## interstitial hydrogen in amorphous indium hafnium zinc oxide (In:Hf:Zn = 3:1:2), 145-atom model no. 5
HISS + transition-state theory with r2SCAN prefactors results
remark: a learned potential made the glass; the activation energy is too high, to judge by measurements on In-Ga-Zn oxides
Arrhenius E$_{a}$ of defect diffusivity D, charge +1, 100–400 °C: 1.28 eV
Arrhenius pre-exponential of the diffusivity as log10(D$_{0}$ in cm²/s), q = +1, T = 100–400 °C: -1.7

## free-standing (111) slab of monoclinic (P21/c) ZrO$_{2}$ with 3 cation layers, O → 2 F substitution, 4 per 49 Å² on each side
r2SCAN+rVV10 results
remark: not checked against measurements
deviation of the cation interplanar spacing d_1,2 from its bulk value (planes indexed from the surface, averaged over the two film surfaces): 2.9 %

## elementary step SiCl$_{4}$* → SiCl$_{3}$* + Cl* on the Si termination of tetragonal WSi$_{2}$(112) at 6.4 nm⁻² Br precoverage, simulation cell of 1.24 nm² in the surface plane
harmonic transition-state theory on r2SCAN+rVV10//rev-vdW-DF2 results
remark: the same calculation in rev-vdW-DF2 missed its lab check on clean surfaces' barriers; the layer has a lower arrangement that the search missed; the surface itself rearranges; counts from the reactant's rearranged layer; the top may be too high, as its layer is in a higher form than the reactant's; may be too fast, as any rise to the separated fragments isn't counted
log10 of the reactive sticking coefficient at 300 °C, neglecting site blocking by the layer: -18.7

## the reaction CH3CH2I* → CH3CHI* + H* on Ru(0001) precovered with 1.3 cod per nm², 1.59 nm² cell, cod: 1,5-cyclooctadiene
r2SCAN+rVV10//rev-vdW-DF2 results
remark: the same calculation in rev-vdW-DF2 missed its lab check on clean surfaces' barriers; a lower path, on which other bonds change too, may exist; any barrier to entering the layer is left out; a reactant or product has no intact minimum; further bonds break past the saddle
E$_{a}$,app (from the gas-phase reactant): -0.52 eV

## hexagonal La2O3 [P-3m1], N on O's site next to Zr on La's site, charge +3, spin 1/2, on the O site with 4 La at a mean 2.39 Å, about C1 symmetry, nucleus: La with 7 O at 2.31 to 2.94 Å and 1 N at 2.70 Å, 2.7 Å from the atom with the most spin
PBEsol on HSE06 geometries results
spin density integrated over the atom's Voronoi cell: 0.026 electrons

## adsorbed H atom on the Al-terminated (100) surface of RuAl carrying 14.9 preadsorbed Al per nm², simulation cell of 1.07 nm² in the surface plane
rev-vdW-DF2 results
remark: this method missed its lab check on clean surfaces; the layer is metastable
formation energy E$_{f}$ with respect to gaseous H$_{2}$: -0.16 eV
adsorption energy relative to that on the clean surface (positive = destabilized): 0.04 eV

## wurtzite ZnO:Y with 8.33% cation-site substitution and 4.17% of cation sites vacant for charge compensation, no applied stress, one SQS realization with cell contents Zn$_{42}$Y$_{4}$O$_{48}$
HSE06 on r2SCAN+rVV10 geometries results
remark: this method missed its lab check
computed E$_{gap}$ (counting any defect levels): 2.65 eV

## Si0.5Ge0.5(100)-(2×1), with one H on each dimer atom, etch step (*Ge)2(*SiH)Ge• + IF5(g) → (*Ge)2(*SiH)GeF + IF4(g) (the dangling bond taking F from IF5), 1.22 nm² cell
HSE06-D3(BJ)//r2SCAN+rVV10 results
remark: not checked against measurements; one random arrangement of the alloy
reactant adsorption energy (negative if bound): -0.39 eV

## Si-site B complexed with H in the vicinity of the Si(001)–HfO$_{2}$ interface, interface 1 (HfO$_{2}$ on the upper Si(001) face), 3.1 Å into the Si
r2SCAN results
remark: one site in one model; the passivant doesn't stay bonded at the defect; its depth differs with its charge; not checked against measurements
BE relative to gas-phase atomic H (E$_{F}$ − E$_{V}$ = 0 in Si, positive = favorable binding): 2.48 eV
H binding energy with respect to the isolated atom, Fermi energy at the centre of the Si band gap (positive if binding is favourable): 2.10 eV
dissociation energy to release a free H atom with the Fermi level at the CBM of Si (positive if bound): 1.72 eV

## monoclinic HfO2 [P21/c], Ca on Hf's site next to N on O's site, charge -2, spin 1/2, on the O site with 4 Hf at a mean 2.20 Å, about C1 symmetry, nucleus: Hf with 6 O at 2.04 to 2.30 Å and 1 N at 2.14 Å, 2.14 Å from the atom with the most spin
DD-PBE0 on HSE06 geometries results
remark: the isotropic part lacks core polarization
A$_{iso}$(¹⁷⁷Hf): -18.9 MHz
axial part (A∥ − A$_{iso}$)/2 of the ¹⁷⁷Hf hyperfine tensor: 1.00 MHz

## wurtzite AlN, defect pair of C substituting for N and C substituting for N (C$_{\mathrm{N}}$–C$_{\mathrm{N}}$), q = +3, S = 1/2, approximate Cs symmetry
DD-PBE0 on HSE06 geometries results
net unpaired spin on all aluminum atoms combined: 0.25 electrons
net unpaired spin on all carbon atoms combined: 0.62 electrons
net unpaired spin on all nitrogen atoms combined: 0.13 electrons

## diamond cubic Si [Fd$\bar{3}$m], defect pair of As at a substitutional site and Zn at a substitutional site (As$_{\mathrm{Si}}$–Zn$_{\mathrm{Si}}$), total magnetization (μB): 1 for q = 0, 0 for q = -1
HSE06 results
remark: the carrier changes its orbital on the way; from an extrapolated curve; such barriers missed their lab check, and real ones can be far lower
classical barrier to electron trapping by the defect in charge state 0, from configuration-coordinate curves: 0.66 eV

## α-cristobalite SiO$_{2}$(101) surface with 4.9 single silanol groups per nm², Sb atom (in C3H9ClSbSeSi; bonded to Cl and Se, and to O of the surface) of the adsorbed product of the step O-SbCl2* + Se(SiMe3)2 → O-SbCl(Se(SiMe3))* + SiMe3Cl (earlier: SbCl3 binds at O-H and loses Cl as HCl), coverage 0.61 × 10¹⁴ cm⁻²
r2SCAN+rVV10 results
remark: the product may have lower forms
antimony–chlorine bond length: 2.42 Å
antimony–selenium bond length: 2.56 Å
Sb(adsorbate)-O(surface) bond distance: 1.96 Å
vertical offset Δz from the highest non-H atom of the pre-adsorption surface: 1.2 Å

## Rh(cod)Cp adsorbed on Rh(211) precovered with 7.3 CO per nm², 1.78 nm² cell, cod: 1,5-cyclooctadiene
rev-vdW-DF2 results
remark: this method missed its lab check on clean surfaces
formation energy (against Rh(cod)Cp(g)): -1.99 eV
adsorption energy relative to that on the clean surface (positive = destabilized): 1.18 eV

## MgZnO2 (Pmc21) with Ce on 6.25% of the Zn sites (1.3×10²¹ cm⁻³), ordered alloy, periodic array of neutral dopants, at the undoped r2SCAN lattice, no spin-orbit coupling
r2SCAN results
remark: the same calculation in HSE06 missed its lab check; dopant states pin the Fermi level, so the carrier count is an estimate
computed change in E$_{g}$ with doping (host-like valence edge to host-like conduction edge): 0.068 eV

## amorphous In-Ga-Zn oxide (In:Ga:Zn = 3:2:1), O atom (bonded to 3 In; 3.18 Å from the defect) at an O vacancy (charge +2; the missing O was bonded to 3 In and 1 Ga; nearest metals In at 2.3 Å, In at 2.4 Å, Ga at 2.4 Å, In at 2.5 Å and Ga at 3.7 Å)
r2SCAN results
remark: not checked against measurements; a learned potential made the glass; without the cell's charged background, about 0.2 eV higher per unit of positive charge; with the core hole its sign may differ
O 1s binding energy shift without final-state effects, relative to the O average in the defect-free film: -1.01 eV
defect-induced initial-state shift in the O 1s binding energy of the same atom: 0.15 eV

## clean TiN(100) surface, one impact of a neutral 15 eV Ar atom, normal incidence, impact parameter 1.08 Å to a topmost N and 1.12 Å to Ti at 0.2 Å below the top, T = 0 K, at maximum force on the projectile
r2SCAN+rVV10 on r2SCAN geometries results
remark: not checked against measurements; one trajectory, not a mean
PE vs. resting slab + distant projectile: 9.12 eV

## perovskite CaTiO3 with 4 Pb for Ca in 8 formula units, one quasi-random cell, stress-free, space group P42mc
PBEsol results
remark: not checked against measurements; functionals give different forms of the perovskite cell
computed E$_{gap}$: 2.07 eV

## vacant Ge site near the boundary between SiO$_{2}$ and a Ge(001) substrate, site with 4 bonded Ge neighbours, 4.9 Å into Ge from interface 1
HSE06 results
remark: one site in one model; this method missed its lab check
Fermi-contact term A$_{iso}$ for Ge-73, atom of highest spin density, q = -1: -159.1 MHz

## Ni2Si [Pnma], free-standing 0.81 nm diameter [010] nanowire, 18 atoms per repeat, as Ni12Si6
r2SCAN results
remark: partly reconstructed from the ideal cut
mean change in bond length after relaxation, relative to the as-cut structure: -1.4 %
maximum transverse internuclear separation d$_{max}$ in the wire: 7.2 Å

## Ge(100)-(2×1), with one H on each dimer atom, etch step (*Ge)Ge(OH)3 + H2O(g) + NH3(g) → *GeH + Ge(OH)4(g) + NH3(g) (H2O breaking the last Ge-Ge back bond, with NH3 as the proton's relay; once the site has reacted with 2 H2O), 1.28 nm² cell
r2SCAN+rVV10 results
remark: its k-points omit Γ, so the gap may be too wide
E$_{HOMO}$ − E$_{vac}$ of the slab before reaction: -4.89 eV
vacuum-referenced lowest unoccupied eigenvalue of the slab prior to the step: -3.40 eV

## Zn-O bond-breaking reaction between H$_{3}$PO$_{4}$ and Zn(OH)(H$_{2}$O)$_{2}$-OZn(OH)(H$_{2}$O)$_{2}$ in water (model cluster for oxides of In, Ga, Zn or Sn, including IGZO and ITO), with 3 extra explicit water molecules and 1 M etchant, route where the new group first attaches to the metal
PBE0-D3(BJ)/SMD//B3LYP-D4 results
remark: this method missed its lab check; the metal has fewer neighbors than in many solids, so may react far more easily than its film; the metal may hold too few waters; ωB97M-V's barriers on metals are below measured ones; forms with a further bridge, which can be much lower, were left out
ΔG‡ at 25 °C (maximum rise in G from the reactants or any prior minimum): 29.7 kJ/mol
decadic logarithm of the Eyring–Polanyi rate per bond in s⁻¹ at 25 °C with etchant at 1 mol dm⁻³: 7.6

## interstitial Al in amorphous GeSe, charge state +1, E$_{F}$ at midgap, averaged over the lowest-energy site of each cell
r2SCAN results
remark: not checked against measurements; a learned potential made the glass
solution energy relative to bulk Al: -1.07 eV
solution energy referenced to the isolated Al atom: -4.66 eV

## hafnon (HfO$_{4}$Si), defect pair of Ti substituting for Hf and a H interstitial defect (Ti$_{\mathrm{Hf}}$–H$_{\mathrm{i}}$), charge 0, C1 symmetry, local vibrational mode: the 3rd highest of 3, a bend or wag of H across its bond to O, in a phonon gap
RPBE at r2SCAN's lattice results
remark: its lab check passed, but had no case like this
harmonic frequency: 737 cm⁻¹